r2SCAN+rVV10 gives C38H30Cl2O2P2Ru [P-1] a closest H–C contact distance of 1.08 Å, a closest C–O contact distance of 1.14 Å, a shortest C–C distance of 1.39 Å, a closest C–P contact distance of 1.82 Å, a closest Ru–C contact distance of 1.93 Å and a closest Ru–Cl contact distance of 2.43 Å.
r²SCAN gives Hf₄AuC₂N [R3̄m] a bandwidth of hyperbolic dispersion of 0.00 eV and an average interband ε₂ between 800 and 2500 nm of 29.
HSE gives C₁₈H₁₀F₄ [P1̄] a calculated band gap of 3.35 eV.
r²SCAN predicts that PrCd₁₁ [Pm3̄m] has a cell volume per atom of 22.6 Å³/atom.